First-principles data

- CrRh$_2$Te$_4$ (space group #12), (001) surface plane, thickness t = 11.8 Å: MACE-MPA-0 (machine-learned potential) surface energy 0.84 J/m²
- RhAu3Cu4 (space group C2/m), (100) surface, 10.0 Å film: HSE06 (remark: doubtful: it includes the strain energy of another functional's geometry) surface energy 1.39 J/m²
- Y$_3$PtZn$_3$Si$_2$ (space group #189), (10-10) surface plane, thickness t = 17.6 Å: HSE06 (remark: doubtful: it includes the strain energy of another functional's geometry) surface energy 1.47 J/m²
- Mg$_3$WN$_3$ (space group #63), (001) surface plane, thickness t = 4.4 Å: PBEsol surface energy 1.03 J/m²
- Mn$_4$ZnGaC$_2$ (space group #187), (11-20) surface plane, thickness t = 4.3 Å: HSE06 (remark: doubtful: it includes the strain energy of another functional's geometry) surface energy 1.85 J/m²
- Mn2Ni4Zn3 (space group C2/m), (100) surface, 11.2 Å film: PBEsol surface energy 2.07 J/m²
- ZrTiSi (space group #129), (100) surface plane, thickness t = 5.6 Å: BEEF-vdW surface energy 2.28 J/m²
- WCr (space group #74), (001) surface plane, thickness t = 17.0 Å: PET-OMat-S (machine-learned potential) surface energy 3.13 J/m²